{"compound": "reaction H2* → 2 H* on Si-terminated MnP-type RhSi(011) (axes b < a < c) precovered with 12.6 Si per nm²", "system": "surface cell area 1.58 nm²", "method": "r²SCAN+rVV10//rev-vdW-DF2", "remark": "not checked against measurements; the search may have missed a lower arrangement of the layer", "reaction energy for separately adsorbed reactants and products [eV]": -0.88}
{"compound": "acac transfer from adsorbed Al(acac)(CH3)2 to the Al/Ru-terminated RuAl(110) surface to leave adsorbed Al(CH3)2", "system": "acac: acetylacetonate", "method": "r²SCAN+rVV10//rev-vdW-DF2", "remark": "this method puts whole depositions too far uphill; the slab's lower magnetic state isn't used", "reaction energy for separately adsorbed reactants and products [eV]": 0.58}